First-principles data

Compound & Space group & Case & Functional & DOS near E$_{F}$ (about ±0.4 eV) [states/eV per atom] \\
\hline
β-ZrSi & Cmcm & Hf substituting for Zr, 1 in 12 & DFT-HSE06 & 0.263 \\